Calculated properties

A 2D sheet of GeSe (under an in-plane biaxial strain of +3%) was studied in PET-OMAD-S (machine-learned potential) (remark: without LO-TO splitting), where its highest zone-center phonon equals 239 cm-1.
Within LDA, Mo5Nb2Ti [Cm, #8] (-2.4% biaxial strain parallel to (001)) is found to have a density of states within about 0.2 eV of the Fermi level of 0.646 states/eV per atom.
Within EAM (force field), PdCo [Cmmm, #65] is found to have a volume of 13.2 Å³/atom.
In the lab, S (orthorhombic (rhombic), Fddd) shows a highest zone-centre phonon of 477 cm⁻¹ (100 K, Raman-active Ag internal mode, Raman scattering). Within PBE, S [P3121] (remark: doubtful: it relaxed to a cell whose proportions differ from the given one's by over 8%; without LO-TO splitting) is found to have a highest zone-center phonon of 486 cm-1.